Computed values

At the DFT (r2SCAN) level, Zr6CN2 (space group P-31m) shows a magnetisation of 0.16 T and a spin polarisation at Fermi level of 8 %.
At the DFT (r2SCAN) level, Na4AcO4 (space group C2/m) shows a magnetisation of 0.077 T and a spin polarisation at Fermi level of -100 %.
According to r²SCAN+U, FrW2O6 (space group I41/amd) has a magnetisation of 0.084 T and a spin polarisation at Fermi level of 100 %.
At the r²SCAN+U level, Na2PuO4 (space group Pbam) shows a magnetisation of 0.25 T.